Simulation summary

At the Boltzmann equation in PBEsol level, Mg4NiO5 (space group R-3m) (temperature: 300) shows a mean width of the phonons, as a share of their frequency, at 300 K by the Boltzmann equation in PBEsol of 0.90 % and a share of the lattice thermal conductivity that is tunnelling between modes at 300 K by the Boltzmann equation in PBEsol of 3.00 %.
At the Boltzmann equation in PBEsol level, CaRu2H6 (space group Pnma, orthorhombic) (temperature: 300) shows a mean width of the phonons, as a share of their frequency, at 300 K by the Boltzmann equation in PBEsol of 20.30 %.